Calculated properties

With optB86b-vdW, we obtain for lutetium orthotantalate in Cmcm (remark: doubtful: it includes the strain energy of another functional's geometry) a formation energy from the elements of -3.3 eV atom⁻¹. With PET-OMAD-S (machine-learned potential), we obtain for LiAg3I4 in I-42m (+3% biaxial strain in the (001) plane, other dimensions held) a strain energy Es of 8.559 meV/atom and a half-trace of the in-plane stress tensor (compression negative) of 1.296 GPa. Calculations on the lanthanum rhodium nickel boride LaRh₂NiB in P4/mmm (lattice parameters set to ScRh₂NiB values) with GGA-PBEsol yield a magnetic moment of 0.0 Bohr magnetons per atom. Calculations on the molybdenum nitride Mo₃N₂ in R3̄c with r²SCAN yield a D(E) averaged from about 0.2 eV below to about 0.2 eV above EF of 0.555 states/eV per atom. With GGA-PBEsol, we obtain for LaLuH4 in P4/mmm (1 + 1 superlattice) a Debye temperature (elastic) of 360.6 K. With Stillinger-Weber (force field), we obtain for CdZn7Se2Te6 in Pmm2 a V/N of 28 A^3/atom. With DFT-LDA, we obtain for CdSb2 in I4122 a V/N of 30 A^3/atom. With r²SCAN-L, we obtain for Ba3 Ca3 S1 Se5 in Cm a BaCaS₂–BaCaSe₂ mixing energy (R3̄m endmembers as reference) of 4.413 meV/atom.